Calculated properties

At the PBEsol on r2SCAN geometries level, Pd_Zr in a-Ru50Zr50 (site average) (remark: not checked against measurements; a learned potential made the glass; some hops end in hardly any well; only 1 site gave a value; sites were chosen for an easy hop of the host's atom) shows an Em into a neighbouring V_Zr of 0.42 eV.